Computed values

| formula | case | method | remark | result |
|---|---|---|---|---|
| 4H-SiC with a nitrided SiO₂ dielectric on its polar faces | C atom (bonded to 1 H at 1.10 Å and 3 Si at 1.92 to 1.96 Å; bonded to the added H; 3.9 Å into the 4H-SiC from the interface at the Si face (0001) of 4H-SiC) at interstitial H (charge +1; 4.5 Å into the 4H-SiC from the interface at the Si face (0001) of 4H-SiC) in a stack | HSE06 ΔSCF | atoms' shifts narrowly missed their lab check; one small model of the interface | core-level C 1s binding-energy shift (relative to the mean line inside the 4H-SiC without the defect) 1.55 eV |
| (2×2)-O_fcc/Ir(111) at θ_O = 0.25 | C atom (bonded to F and 2 C, and to Ir of the surface; one of 2 alike) of intact adsorbed hexafluorobutadiene, at a coverage of 0.98/nm² | RPBE ΔSCF on r2SCAN+rVV10 geometries | not checked against measurements; at best metastable, as a reacted form is lower; a bond of the surface opens | core-level C 1s binding-energy shift (relative to C bonded to 2 C and F in gaseous C4F6, after adding the adsorbate-free surface's work function) -2.19 eV |
| bare Co(0001) | C atom (in C10H8Co; bonded to 2 C and Co, and to 2 Co of the surface; one of 2 alike) of reacted CoCp2 (split into C10H8Co (on Co) and 2 × H (on Co)), coverage 1.19 per nm² | RPBE ΔSCF on r2SCAN+rVV10 geometries | not checked against measurements; other products may be lower | core-level C 1s binding-energy shift (relative to C bonded to 4 H in gaseous CH4, after adding the adsorbate-free surface's work function) -1.85 eV |
| hydroxylated α-Al₂O₃(0001) surface with 15.3 bridging OH groups per nm² | C atom (in C3H7Cl2Si; bonded to 2 H and 2 C) of the adsorbed product of the step O-H* + Si(nPr)Cl3 → O-Si(nPr)Cl2* + HCl, at a coverage of 0.73/nm² | HSE06 ΔSCF on r2SCAN+rVV10 geometries | not checked against measurements; the product may have lower forms | core-level C 1s binding-energy shift (relative to C bonded to 2 H and 2 C in gaseous Si(nPr)Cl3) -2.12 eV |
| NH/TiN(111) (1 ML, bulk-continuation N sites) | C atom (in C6H18HfN3; bonded to 3 H and N; one of 6 alike) of the adsorbed product of the step N-H* + Hf(NMe2)4 → N-Hf(NMe2)3* + HNMe2, at a coverage of 1.08/nm² | r2SCAN ΔSCF on r2SCAN+rVV10 geometries | not checked against measurements; an idealized termination; the product may have lower forms; the hole is probably overscreened in this small cell | core-level C 1s binding-energy shift (relative to C bonded to 3 H and N in gaseous Hf(NMe2)4, after adding the adsorbate-free surface's work function) -2.68 eV; final-state (screening) part of the C 1s shift (relative to C bonded to 3 H and N in gaseous Hf(NMe2)4, after adding the adsorbate-free surface's work function) -1.51 eV |
| bare MgO(100) | C atom (bonded to 2 H, C and Zn; one of 2 alike) of intact adsorbed ZnEt2, coverage 0.71 per nm² | HSE06 ΔSCF on r2SCAN+rVV10 geometries | not checked against measurements | core-level C 1s binding-energy shift (relative to C bonded to 2 H, C and Zn in gaseous ZnEt2) -1.40 eV |
| adsorbate-free Mo(110) | C atom (in C2H6Al; bonded to 3 H and Al) of the adsorbed product of the step AlMe3 → AlMe2* + Me*, at a coverage of 0.89/nm² | PBEsol ΔSCF on r2SCAN+rVV10 geometries | not checked against measurements; the product may have lower forms | core-level C 1s binding-energy shift (relative to C bonded to 3 H and Al in gaseous AlMe3, after adding the adsorbate-free surface's work function) -1.39 eV |
| hydroxylated monoclinic ZrO₂(-111) surface (4.5 bridging OH/nm²) | C atom (in C11H24HfN3; bonded to 3 H and N; one of 6 alike) of reacted HfCp(NMe2)3 (turned into C11H24HfN3 (with H from the slab, on O)), at a coverage of 0.75/nm² | r2SCAN ΔSCF on r2SCAN+rVV10 geometries | not checked against measurements; other products may be lower | core-level C 1s binding-energy shift (relative to C bonded to 3 H and N in gaseous HfCp(NMe2)3) -0.56 eV; initial-state part of the C 1s shift (relative to C bonded to 3 H and N in gaseous HfCp(NMe2)3) 0.63 eV; final-state (screening) part of the C 1s shift (relative to C bonded to 3 H and N in gaseous HfCp(NMe2)3) -1.19 eV |